{"compound": "PbBeZn2S4", "space_group": "P3m1, No. 156", "system": "on the lattice of PbBeZn2Se4", "method": "HSE06 hybrid DFT", "calculated direct band gap [eV]": 1.679, "harmonic average of the effective mass of holes over crystal directions [mₑ]": 0.542}